Simulation summary

Q: What does rev-vdW-DF2//r²SCAN+rVV10 give for the reaction N(g) → N(surface) on initially bare Nb(110), after adsorbing 4.3 N per nm² (0.92 nm² cell) (remark: r2SCAN+rVV10 missed its lab check)?
A: The average reaction energy from zero to this coverage is -7.93 eV.

Task: estimate the rev-vdW-DF2//r²SCAN+rVV10 result for the reaction S(g) → S(surface) on Rh(111) + 1.3 S/nm² (adsorbed on the bare surface) (0.75 nm² surface cell) (remark: r2SCAN+rVV10 missed its lab check; r2SCAN+rVV10's magnetism here may be an artefact).
Answer: average reaction energy from zero to this coverage -5.62 eV

Task: estimate the rev-vdW-DF2//r²SCAN+rVV10 result for the reaction 1/2 I2(g) → I(surface) on reconstructed clean C54-TiSi2(001) after adsorption of 3.8 I per nm² (1.57 nm² surface cell) (remark: not checked against measurements; a rebuilt layer, which a real surface needn't reach; r2SCAN+rVV10's magnetism here may be an artefact).
Answer: average reaction energy from zero to this coverage -1.98 eV and mean reaction energy between 0.6 nm⁻² and this coverage -1.99 eV

Q: What does rev-vdW-DF2//r²SCAN+rVV10 give for the reaction HF(g) → HF(surface, split or whole) on bixbyite-type Y2O3(111) prefluorinated with 3.1 F/nm² in bridge sites, after uptake of 2.1 HF/nm² (1.94 nm² surface cell) (remark: not checked against measurements)?
A: The average reaction energy from zero to this coverage is -2.18 eV and the mean reaction energy between 1.0 nm⁻² and this coverage is -2.15 eV.

Q: What does r²SCAN+rVV10 give for the reaction NH2(surface) + 1/2 F2(g) → F(surface) + 1/2 N2(g) + H2(g) on β-Si3N4(10-10) with 4.5 NH2 and 4.5 NH per nm², after replacing 1.5 NH2 per nm² by F (1.32 nm² cell) (remark: not checked against measurements)?
A: The average reaction energy from zero to this coverage is -2.97 eV.

Q: What does rev-vdW-DF2//r²SCAN+rVV10 give for the reaction HCl(g) → Cl(surface) + 1/2 H2(g) on Cl/In0.5Ga0.5As(110) with 1.4 Cl atoms nm⁻² adsorbed on the originally clean surface (1.46 nm² surface cell) (remark: r2SCAN+rVV10 missed its lab check on metals; a rebuilt layer, which a real surface needn't reach; the alloy is an ordered stand-in)?
A: The average reaction energy from zero to this coverage is -0.88 eV.

Task: estimate the r²SCAN+rVV10 result for the reaction H(surface) + 1/2 Cl2(g) → Cl(surface) + 1/2 H2(g) on diamond(111), with one H on each top C atom, after replacing 1.1 H per nm² by Cl (0.88 nm² cell) (remark: this method missed its lab check on metals).
Answer: average reaction energy from zero to this coverage -0.36 eV

Q: What does (RPA+rSE)@PBEsol//r²SCAN+rVV10 give for the reaction H(surface) + HF(g) → F(surface) + H2(g) on F-exchanged Ge(100)-(2×1):H (one H per dimer atom) with 0.8 H per nm² converted to F (1.28 nm² surface cell) (remark: r2SCAN+rVV10 missed its lab check on metals)?
A: The average reaction energy from zero to this coverage is -0.59 eV.

Task: estimate the r²SCAN+rVV10 result for the reaction 1/2 F2(g) → F(surface) on Au(111) + 10.3 F/nm² (adsorbed on the bare surface) (0.87 nm² surface cell) (remark: this method missed its lab check; a rebuilt layer, which a real surface needn't reach).
Answer: average reaction energy from zero to this coverage -1.82 eV and mean reaction energy between 6.9 nm⁻² and this coverage -1.73 eV

Q: What does RPBE//r²SCAN+rVV10 give for the reaction H(surface) + 1/2 Cl2(g) → Cl(surface) + 1/2 H2(g) on 4H-SiC(000-1):H (1 ML H on the top C layer) after substitution of 3.1 H nm⁻² by Cl (0.98 nm² surface cell) (remark: r2SCAN+rVV10 missed its lab check on metals; on the hexagonally stacked one of this polytype's two terraces)?
A: The average reaction energy from zero to this coverage is 0.08 eV.

Task: estimate the r²SCAN+rVV10 result for the reaction O(surface) + 1/2 S2(g) → S(surface) + 1/2 O2(g) on clean amorphous Al2O3 surface after O-to-S exchange at 9.9 sites per nm² (1.11 nm² surface cell) (remark: not checked against measurements; a rebuilt layer, which a real surface needn't reach; one patch of a glass that a learned potential made; the slab may be too thin).
Answer: average reaction energy from zero to this coverage 2.39 eV

Task: estimate the r²SCAN+rVV10 result for the reaction O(g) → O(surface) on Ir(100) + 13.6 O/nm² (adsorbed on the bare surface) (1.18 nm² surface cell) (remark: this method missed its lab check).
Answer: average reaction energy from zero to this coverage -4.60 eV

Q: What does RPBE//r²SCAN+rVV10 give for the reaction HCl(g) → HCl(surface, split or whole) on surface-hydroxylated m-ZrO2(001) having 7.5 bridging hydroxyls (OH) per nm² and then taking up 3.7 HCl/nm² (1.07 nm² surface cell) (remark: not checked against measurements)?
A: The average reaction energy from zero to this coverage is -0.61 eV and the mean reaction energy between 1.9 nm⁻² and this coverage is -0.56 eV.

Q: What does RPBE//r²SCAN+rVV10 give for the reaction O(surface) + Br2(g) → 2 Br(surface) + 1/2 O2(g) on initially bare m-WO3(001) after substitution of 5.5 O/nm² by 2 Br per O removed (1.08 nm² surface cell) (remark: not checked against measurements; a rebuilt layer, which a real surface needn't reach)?
A: The average reaction energy from zero to this coverage is 1.78 eV.

Task: estimate the rev-vdW-DF2//r²SCAN+rVV10 result for the reaction HF(g) → HF(surface, split or whole) on GaN(10-10) carrying 6.1 × 10¹⁴ HF cm⁻² on a termination of one OH per top Ga and one H per top N (0.99 nm² surface cell) (remark: not checked against measurements; a rebuilt layer, which a real surface needn't reach).
Answer: average reaction energy from zero to this coverage -1.04 eV and mean reaction energy between 4.1 nm⁻² and this coverage -0.90 eV

Q: What does HSE06//r²SCAN+rVV10 give for the reaction O(surface) + H2S(g) → S(surface) + H2O(g) on initially bare tetragonal SrTiO3(001), SrO-ended, after replacing 14.9 O per nm² by S (1.21 nm² surface cell) (remark: not checked against measurements; a rebuilt layer, which a real surface needn't reach; the slab may be too thin)?
A: The average reaction energy from zero to this coverage is 0.24 eV and the mean reaction energy between 9.9 nm⁻² and this coverage is 0.56 eV.

Task: estimate the HSE06//r²SCAN+rVV10 result for the reaction 1/2 O2(g) → O(surface) on O/InP(110) with 24.5 O atoms nm⁻² adsorbed on the originally clean surface (1.47 nm² surface cell) (remark: r2SCAN+rVV10 missed its lab check on metals; a rebuilt layer, which a real surface needn't reach).
Answer: average reaction energy from zero to this coverage -2.88 eV and mean reaction energy between 16.3 nm⁻² and this coverage -2.77 eV

Task: estimate the HSE06//r²SCAN+rVV10 result for the reaction NH3(g) → N(surface) + 3/2 H2(g) on initially bare Si(100), with buckled dimers (p(2×2)), after adsorbing 3.4 N per nm² (1.18 nm² cell) (remark: r2SCAN+rVV10 missed its lab check on metals; a rebuilt layer, which a real surface needn't reach).
Answer: average reaction energy from zero to this coverage -0.10 eV

Task: estimate the HSE06//r²SCAN+rVV10 result for the reaction O(surface) + Br2(g) → 2 Br(surface) + 1/2 O2(g) on clean rutile SnO2(110) surface after O → 2 Br exchange at 2.3 O sites per nm² (1.29 nm² surface cell) (remark: not checked against measurements; sensitive to the slab's thickness).
Answer: average reaction energy from zero to this coverage -0.58 eV

Q: What does rev-vdW-DF2//r²SCAN+rVV10 give for the reaction HI(g) → I(surface) + 1/2 H2(g) on CoSi2(111) with Si–Co–Si trilayer termination and 8.2 I atoms nm⁻² adsorbed on the initially clean surface (1.10 nm² surface cell) (remark: not checked against measurements)?
A: The average reaction energy from zero to this coverage is -1.19 eV.

Task: estimate the RPBE//r²SCAN+rVV10 result for the reaction Br(g) → Br(surface) on Ag(111) + 4.6 Br/nm² (adsorbed on the bare surface) (0.86 nm² surface cell) (remark: r2SCAN+rVV10 missed its lab check).
Answer: average reaction energy from zero to this coverage -2.28 eV

Q: What does RPBE//r²SCAN+rVV10 give for the reaction NH3(g) → N(surface) + 3/2 H2(g) on Al(100) + 3.1 N/nm² (adsorbed on the bare surface) (1.27 nm² surface cell) (remark: r2SCAN+rVV10 missed its lab check; a rebuilt layer, which a real surface needn't reach)?
A: The average reaction energy from zero to this coverage is -0.26 eV.

Task: estimate the HSE06//r²SCAN+rVV10 result for the reaction O(surface) + 2 HCl(g) → 2 Cl(surface) + H2O(g) on initially bare rutile GeO2(110), after replacing 5.6 O per nm² by 2 Cl each (1.07 nm² cell) (remark: not checked against measurements; a rebuilt layer, which a real surface needn't reach; sensitive to the slab's thickness).
Answer: average reaction energy from zero to this coverage -0.80 eV and mean reaction energy between 3.7 nm⁻² and this coverage -1.52 eV

Q: What does HSE06//r²SCAN+rVV10 give for the reaction H2O(g) → O(surface) + H2(g) on initially bare Si0.5Ge0.5(100), with buckled dimers (p(2×2)), after adsorbing 6.5 O per nm² (1.23 nm² cell) (remark: r2SCAN+rVV10 missed its lab check on metals; a rebuilt layer, which a real surface needn't reach; one random arrangement of the alloy)?
A: The average reaction energy from zero to this coverage is -1.39 eV.